First-principles data

Within RPBE ΔSCF on r²SCAN+rVV10 geometries, an S atom (bonded to H and C, and to Ti of the surface) of intact adsorbed HexSH on pristine TiN (100) facet (adsorbate coverage of 0.86 per nm²) (remark: its lab check passed, but had no case like this) is found to have a BE(S 2p3/2) relative to the Fermi edge with single-line experimental calibration of 164.27 eV.
Within r²SCAN ΔSCF on r²SCAN+rVV10 geometries, an S atom (in C2H5S; bonded to C, and to 2 Si of the surface) of reacted EtSH (split into C2H5S (on Si) and H (on Si)) on clean NiSi(010) slab (Miller indices referred to the Pnma cell with b shortest) (adsorbate coverage of 0.89 per nm²) (remark: its lab check passed, but had no case like this; the thin slab distorts; the surface is metastable, as it has a lower form; other products may be lower) is found to have a BE(S 2p3/2) relative to the Fermi edge with single-line experimental calibration of 162.79 eV.
Within PBEsol ΔSCF on r²SCAN+rVV10 geometries, an S atom (in CH3S; bonded to C, and to 3 Co of the surface) of reacted MeSH (split into CH3S (on Co) and H (on Co)) on pristine Co(0001) (adsorbate coverage of 1.19 per nm²) (remark: its lab check passed, but had no case like this; other products may be lower) is found to have a BE(S 2p3/2) relative to the Fermi edge with single-line experimental calibration of 162.42 eV.
Within r²SCAN ΔSCF on r²SCAN+rVV10 geometries, an S atom (in CH3O3S; bonded to 3 O and C) of the adsorbed product of the step OH* + MeSO3H → O3SMe* + H2O on α-cristobalite SiO2(101) surface with 4.9 single silanol groups per nm² (adsorbate coverage of 0.61 per nm²) (remark: its lab check passed, but had no case like this; the product may have lower forms) is found to have a S 2p3/2 core ionization energy (relative to the vacuum level of the surface with no adsorbate, calibrated using one experimental peak) of 174.83 eV.
Within HSE06 ΔSCF on r²SCAN+rVV10 geometries, an S atom (bonded to H and C, and to Al of the surface) of intact adsorbed MeSH on amorphous Al2O3 with 7.2 OH per nm² (coverage 0.90 per nm²) (remark: its lab check passed, but had no case like this; one small patch, and a learned potential made the glass; the surface is metastable, as it has a lower form) is found to have a S 2p3/2 core ionization energy (relative to the vacuum level of the surface with no adsorbate, calibrated using one experimental peak) of 169.67 eV.
An S atom (in F3S; bonded to 3 F, and to Si of the surface) of reacted SF6 (split into F3S (on Si) and 3 × F (on Si)) on pristine p(2×2)-reconstructed Si(100) with buckled dimers (adsorbate coverage of 0.85 per nm²) was studied in HSE06 ΔSCF on r²SCAN+rVV10 geometries (remark: its lab check passed, but had no case like this; other products may be lower; less sure, as electrons probably drifted into a level that the hole pulls down), where its S 2p3/2 core ionization energy (relative to the vacuum level of the surface with no adsorbate, calibrated using one experimental peak) equals 171.77 eV.
Within RPBE ΔSCF on r²SCAN+rVV10 geometries, an S atom (bonded to H and C, and to 2 Ru of the surface) of intact adsorbed EtSH on pristine Ru(0001) (adsorbate coverage of 0.99 per nm²) (remark: its lab check passed, but had no case like this; at best metastable, as a reacted form is lower) is found to have a BE(S 2p3/2) relative to the Fermi edge with single-line experimental calibration of 164.03 eV.
A surface S atom (bonded to H and Zn, and to Si of the adsorbate; 0.1 Å below the adsorbate-free surface's top heavy atom) beside the adsorbed product of the step S-H* + SiMe3(NMe2) → S-SiMe3* + HNMe2 on zinc-blende ZnS(110), with one H2S for each top Zn, a third of them split into SH and H (adsorbate coverage of 0.82 per nm²) was studied in HSE06 ΔSCF on r²SCAN+rVV10 geometries (remark: its lab check passed, but had no case like this; the surface is metastable, as it has a lower form; the product may have lower forms), where its S 2p3/2 core ionization energy (relative to the vacuum level of the surface with no adsorbate, calibrated using one experimental peak) equals 168.05 eV and its ΔBE(S 2p3/2) vs. the substrate peak equals 1.69 eV.
An S atom (in CH3S; bonded to C, and to Zr of the surface; accepting an H bond from O) of reacted MeSH (split into CH3S (on Zr) and H (on O)) on hydroxylated monoclinic ZrO2(-111), with 4.5 bridging OH per nm² (coverage 0.75 per nm²) was studied in r²SCAN ΔSCF on r²SCAN+rVV10 geometries (remark: its lab check passed, but had no case like this; other products may be lower), where its S 2p3/2 core ionization energy (relative to the vacuum level of the surface with no adsorbate, calibrated using one experimental peak) equals 166.00 eV.
Within PBEsol ΔSCF on r²SCAN+rVV10 geometries, an S atom (bonded to H and C, and to Hf of the surface; donating an H bond to O) of intact adsorbed HexSH on hydroxylated monoclinic HfO2(-111), with 2.3 terminal OH and 2.3 bridging OH per nm² (coverage 0.76 per nm²) (remark: its lab check passed, but had no case like this) is found to have a S 2p3/2 core ionization energy (relative to the vacuum level of the surface with no adsorbate, calibrated using one experimental peak) of 168.25 eV.
Within RPBE ΔSCF on r²SCAN+rVV10 geometries, an S atom (bonded to 3 Cu of the surface) of reacted COS (split into CO (on Cu) and S (on Cu)) on bare Cu(111) (coverage 1.14 per nm²) (remark: its lab check passed, but had no case like this; other products may be lower) is found to have a BE(S 2p3/2) relative to the Fermi edge with single-line experimental calibration of 160.73 eV.
Within r²SCAN ΔSCF on r²SCAN+rVV10 geometries, an S atom (in C6H13S; bonded to C, and to 3 Mo of the surface) of reacted HexSH (split into C6H13S (on Mo) and H (on Mo)) on 0.5 ML O(3-fold hollow)/Mo(110)-(2×1) (adsorbate coverage of 0.89 per nm²) (remark: its lab check passed, but had no case like this; other products may be lower) is found to have a BE(S 2p3/2) relative to the Fermi edge with single-line experimental calibration of 162.23 eV.
An S atom (in SH; bonded to H, and to Zn of the surface; accepting an H bond from O) of reacted H2S (split into SH (on Zn) and H (on O)) on hydroxylated wurtzite ZnO(0001) with a bridging OH density of 5.6 × 10¹⁴ cm⁻² (adsorbate coverage of 0.92 per nm²) was studied in HSE06 ΔSCF on r²SCAN+rVV10 geometries (remark: its lab check passed, but had no case like this; the slab has an unscreened polarization field; the slab's own field lowers the top's lines by roughly 0.2 eV against the substrate's; other products may be lower), where its S 2p3/2 core ionization energy (relative to the vacuum level of the surface with no adsorbate, calibrated using one experimental peak) equals 165.30 eV.
Within r²SCAN ΔSCF on r²SCAN+rVV10 geometries, an S atom (in C2H5S; bonded to C, and to 2 Ru of the surface) of reacted EtSH (split into C2H5S (on Ru) and H (on Ru)) on bare RuAl(110) (coverage 1.00 per nm²) (remark: its lab check passed, but had no case like this; other products may be lower) is found to have a BE(S 2p3/2) relative to the Fermi edge with single-line experimental calibration of 162.23 eV.
An S atom (bonded to H and C, and to In of the surface) of intact adsorbed EtSH on pristine InP (110) facet (adsorbate coverage of 0.68 per nm²) was studied in PBEsol ΔSCF on r²SCAN+rVV10 geometries (remark: its lab check passed, but had no case like this), where its S 2p3/2 core ionization energy (relative to the vacuum level of the surface with no adsorbate, calibrated using one experimental peak) equals 168.60 eV.
An S atom (bonded to 2 O, and to Ni of the surface) of intact adsorbed SO2 on pristine NiAl (110) facet (adsorbate coverage of 1.08 per nm²) was studied in PBEsol ΔSCF on r²SCAN+rVV10 geometries (remark: its lab check passed, but had no case like this), where its BE(S 2p3/2) relative to the Fermi edge with single-line experimental calibration equals 164.50 eV.